{"formula": "quartz (silicon(IV) oxide)", "sg": "P3_221", "case": "Si-site Tc (Tc_Si), charge 0, spin 1/2, about C2 symmetry, nucleus: Tc with 4 O at 1.85 to 1.86 Å, part of the defect and with the most spin", "xc": "r2SCAN on HSE06 geometries", "remark": "transition-metal guests' couplings missed their lab check; the ground state is unsure; the orbital term is left out, and may be large", "isotropic ⁹⁹Tc hyperfine coupling a [MHz]": -491, "technetium-99 anisotropic hyperfine coupling b (A∥ = a + 2b) [MHz]": -120}